Calculated properties

VTl₂F₄ in I4/mmm, +1.6% isotropic strain within the (001) plane; HSE06; largest local magnetic moment (spin contribution) 2.424 μ_B; ΔE vs. the undeformed cell 2.619 meV/atom; average in-plane stress (tensile positive) 1.422 GPa
Cu₂NiPbO₄ in P2/m, at the lattice parameters of Cu₂NiSnO₄; HSE06; largest local magnetic moment (spin contribution) 1.726 μ_B
MgVI₄ in R3̄m, +2.4% strain applied along the [112̄0] axis; SCAN+rVV10; largest local magnetic moment (spin contribution) 2.686 μ_B
CsRb2CeCl6 in R3; PBE0; largest local magnetic moment (spin contribution) 0.981 μ_B
nickel phosphorus triselenide (NiPSe₃) in C2/m, +3.6% biaxial strain in (001), no Poisson relaxation; r2SCAN (remark: not the ground state); largest local magnetic moment (spin contribution) 1.395 μ_B
Pb₂MnTeO₆ in Fm3̄m; PBEsol+U (remark: not the ground state); largest local magnetic moment (spin contribution) 4.579 μ_B
SrRuTeO6 in P312; vdW-DF2; largest local magnetic moment (spin contribution) 1.498 μ_B
Sr₂Fe₂OS₂Cl₂ in I4/mmm, +2% strain applied along the [001] axis; HSE06; largest local magnetic moment (spin contribution) 3.569 μ_B; ΔE vs. the undeformed cell 1.928 meV/atom; tension-positive uniaxial stress 1.558 GPa